Calculated properties

Compound; Symmetry; Case; Theory; Remark; Result
beta-Si3N4; P63/m; Si on N's site next to Si on N's site, charge 0, on the N site with 3 Si at 1.73 Å, atom: Si with 4 Si at 2.17 to 2.25 Å, part of the defect; HSE06 ΔSCF on r2SCAN geometries; "such values missed their lab check; the frozen core may make Si's shifts 10 to 20% too large"; Si 2p binding energy shift with respect to the pristine bulk -4.26 eV
α-cristobalite SiO2(101) with 4.9 single silanols per nm²; -; "reaction O-SiH2I* + NH2 → O-SiHI* + NH3 (hydrogen abstraction by a radical; following O-H* + SiH2I2 → O-SiH2I* + HI; the grafted Si is bonded to one O of the surface), 1.63 nm² cell"; transition-state theory on HSE06-D3(BJ)//r2SCAN+rVV10 with a ωB97M-V cluster correction; "not checked against measurements; depends by tenths of an eV on whether the radical is hydrogen-bonded; depends on whether the radical takes a hydrogen bond"; "log10 of the gas-surface reaction rate per available site (s⁻¹) at a reactant partial pressure of 1 Torr and 300 °C 4.8; log10 of the gas-surface reaction rate per available site (s⁻¹) at a reactant partial pressure of 1 Torr and 400 °C 4.4; log10(kf/s⁻¹) at 100 °C starting from the adsorbed pre-reaction complex 8.8; log10(kf/s⁻¹) at 200 °C starting from the adsorbed pre-reaction complex 9.4; log10(kf/s⁻¹) at 300 °C starting from the adsorbed pre-reaction complex 9.8; log10(kf/s⁻¹) at 400 °C starting from the adsorbed pre-reaction complex 10.1"
TiB2 (titanium diboride); P6/mmm; oxygen at an interstitial site, under 1 bar each of H2O and H2, if no compound forms; PBEsol on rescaled r2SCAN geometries; not checked against measurements; "log10 of the equilibrium concentration of dissolved O in atoms per host atom at 100 °C -67.9; log10 of the equilibrium concentration of dissolved O in atoms per host atom at 400 °C -38.7; log10 of the equilibrium concentration of dissolved O in atoms per host atom at 800 °C -25.1"
Ti-doped monoclinic Hf0.5Zr0.5O2 (P21/c) with 6.25% of cation sites substituted; -; stress-free, one quasi-random Hf15Zr15Ti2O64 cell; LDA; not checked against measurements; "shortest pseudocubic lattice parameter 5.048 Å; second-longest pseudocubic lattice parameter 5.143 Å; longest pseudocubic lattice parameter 5.215 Å"
adsorbed cyclo[CH2CH2CH2CHCH] on the Si-terminated NbSi2(10-12) surface; -; -; rev-vdW-DF2; -; "shortest C–Si bond length between adsorbate and surface 1.94 Å; shortest C–Nb bond length between adsorbate and surface 2.81 Å; shortest H–Nb bond length between adsorbate and surface 2.22 Å; longest carbon-carbon bond length in the adsorbate 1.57 Å"
the aqueous cleavage of the Si-O bond of Si(OH)3-OSiH3 (a cluster model of SiO2) by water; -; 3 further explicit waters, in pure water, associative path; r2SCAN-D4/SMD//B3LYP-D4; "this method missed its lab check; the change with temperature is unreliable"; "log10 of the Eyring rate constant per bond (s⁻¹) in pure water at 80 °C 0.6; log10 of the Eyring rate constant per bond (s⁻¹) in pure water at 160 °C 1.0"
monoclinic zirconium(IV) oxide; P21/c; zirconium-site calcium, net spin 1 μB at charge -1 and 0 μB at charge -2; HSE; "one charge is never the lowest (negative U); the carrier changes its orbital on the way; from an extrapolated curve; such barriers missed their lab check, and real ones can be far lower"; Marcus barrier for conduction-band electron capture by the -1 charge state 1.97 eV
fcc-Rh(100) with post-deposition-annealed N, 7.8 atoms/nm² placed at random; -; mean of 2 samples, 116 Å² surface cell; LAK + Boltzmann transport; the same calculation in r2SCAN missed its lab check; "complement of the specularity parameter, 1 - p (0 for specular scattering) 0.768; thickness-normalised excess resistivity Δρ·d for one surface of a thick film 5.07 μΩ cm nm"